Simulation summary

Q: What does rev-vdW-DF2 give for CsNaO (space group R-3m, #166)?
A: The E_exfol is 9.6 meV/Å^2.

Task: estimate the optB86b-vdW result for Si₂O₃ClF (space group P3, #143).
Answer: E_exfol 9.0 meV/Å^2

Task: estimate the vdW-DF-cx result for palladium disulfide (PdS₂) (space group P-3m1, #164).
Answer: E_exfol 31.7 meV/Å^2

Task: estimate the r2SCAN+rVV10 result for matlockite-type calcium hydride bromide.
Answer: E_exfol 16.9 meV/Å^2, ionisation energy of a free-standing layer 7.11 eV, 2D magnetization M2D of a freestanding layer 0 μB per nm², theoretical ΔE (lowest direct gap − fundamental gap, free-standing 1L) 0.00 eV and theoretical Eg(monolayer) − Eg(bulk) 0.24 eV

Task: estimate the r2SCAN+rVV10 result for Ca₃Y₄Te₅Br₈ (space group C2/m, #12).
Answer: E_exfol 11.4 meV/Å^2

Q: What does vdW-DF3-opt2 give for B2Se2S (space group Cmcm)?
A: The E_exfol is 18.7 meV/Å^2.

Q: What does r2SCAN+rVV10 give for SrSnF₄ (space group P4/nmm, #129)?
A: The E_exfol is 20.5 meV/Å^2, the ionisation energy of a free-standing layer is 6.00 eV, the 2D magnetization M2D of a freestanding layer is 0 μB per nm², the theoretical ΔE (lowest direct gap − fundamental gap, free-standing 1L) is 0.41 eV and the theoretical Eg(monolayer) − Eg(bulk) is 0.79 eV.

Task: estimate the r2SCAN+rVV10 result for ordered PdI₀.₅Br₀.₅Cl (space group P1, #1).
Answer: E_exfol 18.2 meV/Å^2

Task: estimate the r2SCAN+rVV10 result for magnesium bromide (MgBr₂) (space group P-3m1, #164).
Answer: E_exfol 11.5 meV/Å^2

Q: What does r2SCAN+D4 give for boron oxyfluoride (BOF) (space group Pmn2₁, #31) (orbitals: B F O)?
A: The E_exfol is 12.8 meV/Å^2, the monolayer VBM B(s) fraction is 0.0 %, the relative B-p weight at the valence band edge of the isolated layer is 0.0 %, the monolayer VBM F(s) fraction is 0.0 %, the relative F-p weight at the valence band edge of the isolated layer is 92 % and the monolayer VBM O(s) fraction is 0.0 %.

Task: estimate the rev-vdW-DF2 result for GaSbTe (space group Pmc21).
Answer: E_exfol 14.8 meV/Å^2

Q: What does rev-vdW-DF2 give for ordered GeNI₀.₅Cl₀.₅ (space group Pc, #7)?
A: The E_exfol is 13.2 meV/Å^2.

Q: What does r2SCAN+rVV10 give for La₂CBr₂ (space group P-3m1, #164)?
A: The E_exfol is 13.2 meV/Å^2.

Q: What does rev-vdW-DF2 give for alpha-zirconium nitride chloride?
A: The E_exfol is 12.3 meV/Å^2, the ionisation energy of a free-standing layer is 6.68 eV, the 2D magnetization M2D of a freestanding layer is 0 μB per nm², the theoretical ΔE (lowest direct gap − fundamental gap, free-standing 1L) is 0.00 eV and the theoretical Eg(monolayer) − Eg(bulk) is 0.02 eV.

Q: What does optB86b-vdW give for Pb₂(BF₄)IF₂ (space group Cmm2, #35)?
A: The E_exfol is 21.5 meV/Å^2.

Task: estimate the r2SCAN+rVV10 result for NbSeSCl₂ (space group Cm, #8).
Answer: E_exfol 15.2 meV/Å^2

Task: estimate the r2SCAN+rVV10 result for nickel(II) telluride (NiTe) (space group R-3m, #166).
Answer: E_exfol 36.3 meV/Å^2 and exfoliation energy excluding the vdW contribution 17.4 meV/Å^2

Q: What does vdW-DF3-opt2 give for magnesium hydroxyfluoride (Mg(OH)F) (space group P2₁/m, #11)?
A: The E_exfol is 33.3 meV/Å^2.

Task: estimate the r2SCAN+D4 result for Ge₂As₂Te₅ (space group P-3m1, #164).
Answer: E_exfol 16.6 meV/Å^2

Q: What does r2SCAN+rVV10 give for Sr₂CuO₂Br₂ (space group I4/mmm, #139)?
A: The E_exfol is 19.4 meV/Å^2 and the exfoliation energy excluding the vdW contribution is 5.0 meV/Å^2.

Q: What does optB86b-vdW give for Si₂O₂NF (space group P2₁, #4)?
A: The E_exfol is 23.1 meV/Å^2.

Task: estimate the r2SCAN+D4 result for molybdenum sulfide selenide (MoSeS) (space group P3m1, #156).
Answer: E_exfol 19.7 meV/Å^2

Task: estimate the rev-vdW-DF2 result for LiDFP (LiPO₂F₂) (space group P-42₁m, #113).
Answer: E_exfol 8.6 meV/Å^2

Q: What does vdW-DF3-opt2 give for calcium chloride (CaCl₂) (space group P-3m1, #164)?
A: The E_exfol is 10.7 meV/Å^2.